Zn7Se4S2Te [Cm] | optB88-vdW (remark: doubtful: it includes the strain energy of another functional's geometry) | Zn$_{7}$Se$_{6}$Te–Zn$_{7}$S$_{6}$Te mixing energy (Imm2 endmembers as reference) 3.590 meV per atom
Zn7Se2S4Te [Cm] | PBEsol+D3(BJ) (remark: doubtful: it includes the strain energy of another functional's geometry) | Zn$_{7}$Se$_{6}$Te–Zn$_{7}$S$_{6}$Te mixing energy (Imm2 endmembers as reference) 4.050 meV per atom